{"formula": "Cu_Si substitutional defect at the coincidence-site-lattice interface of Si-terminated CoSi2(111) and Ti(0001)", "case": "minimum-energy site, one solute / 0.86 nm², 7:12 surface supercell match, θ = 10.9°, Ti strains -2.2% and -2.2%", "xc": "r2SCAN", "remark": "an idealized interface, with no sites tried inside the Ti; the partner has distorted; the host has moments that may be an artifact; the interface was relaxed in a higher electronic state", "shortest Cu-Co distance from the solute [Å]": 2.37, "shortest Cu-Ti distance from the solute [Å]": 2.53, "shortest Cu-Si distance from the solute [Å]": 2.69, "Bader charge of the Cu solute [e]": -0.67, "Hirshfeld magnetic moment of the Cu solute [μB]": 0.03, "Voronoi volume of the Cu solute [Å³]": 12.8}